When CuO₆SrTe (#163) ((0001) plane strained biaxially by +2.4%) is calculated with PBEsol, the calculated E_gap is 0.00 eV.

We ran r2SCAN on Ba₄Co₄Ge₃Si (#107) and found that its calculated E_gap is 0.00 eV.

We ran HSE06 on AlB2-type B₂Nb (#191) (sheared by +6.75% between the [11̄00] and [112̄0] axes) and found that its DOS within ~0.2 eV of EF is 0.274 states/eV per atom and its mean magnitude of the group velocity on the Fermi surface is 10.03 10⁵ m/s.

We ran HSE06 on ZnSc2SnO6 (R3) and found that its calculated E_gap is 4.86 eV.

We ran PET-OMat-S (machine-learned potential) on MnRh₂S₄ (#227) and found that its min. optical phonon freq. at Γ (imag. as negative) is 62.98 1/cm.

We ran HSE06+D3 on C₈H₂₀AuF₆N₄P (#12) (at 2 GPa) (remark: doubtful) and found that its harmonic mean of the directional hole effective masses is 3.007 m₀.

We ran HSE06 on α-GeTe (R3m) and found that its calculated smallest direct gap is 1.011 eV.

When BaClPSr (#160) is calculated with optB88-vdW, the me* is 0.47 m₀.

We ran rVV10 on ZrNbSe3Te (Pm) and found that its DOS within ~0.4 eV of EF is 0.547 states/eV per atom.

When Mg2GeO4 (Fd-3m) (on the lattice of Mg2SiO4) is calculated with PBEsol, the calculated E_gap is 3.74 eV. Experiment gives Mg2GeO4 (spinel, Fd-3m) an optical gap of 5.1 eV (film, spectroscopic ellipsometry).

When Si₃Sn (#115) is calculated with MACE-MPA-0 (machine-learned potential), the VRH shear modulus G is 31.84 GPa, the Young's modulus E in the Hill approximation is 83.55 GPa, the elastic constant C11 is 119.9 GPa, the elastic constant C12 is 41.74 GPa, the elastic constant C13 is 59.27 GPa and the elastic constant C33 is 107.0 GPa.

When Au₃Cu₂ (#166) is calculated with SevenNet-l3i5 (machine-learned potential), the formation energy is 0.01 eV/atom.

When CaCd₃Se₂Te₂ (#156) is calculated with MS0, the calculated E_gap is 1.00 eV.

When RuV₇ (#229) is calculated with PBEsol (remark: without LO-TO splitting), the top zone-centre optical mode is 300 1/cm.

We ran PET-OMat-S (machine-learned potential) on PdAu6Al (I4/mmm) and found that its min. optical phonon freq. at Γ (imag. as negative) is 41.50 1/cm.

We ran HSE06+BSE on HfSiO4 (I41/amd) (-0.5% uniaxial strain along [001]) (remark: doubtful: the k-points may have missed a band edge, or a crossing of bands) and found that its Eb (lowest direct exciton) is 1.071 eV.